Computed values

Compound	Case	Theory	Bader charge of reacting Si (TS) [e]	Bader charge of reacting Cl (TS) [e]
bare Cu(100)	reaction SiH2Cl2 → SiH2Cl* + Cl* (dissociative adsorption), 1.01 nm² cell	r2SCAN+rVV10	1.88	-0.59